First-principles data

Hf2B (R-3m) by PET-OMAD-S (machine-learned potential) → formation energy -0.52 eV per atom
Lu3CuAg2O6 (C2/m) by DFT-PBEsol → formation energy -2.30 eV per atom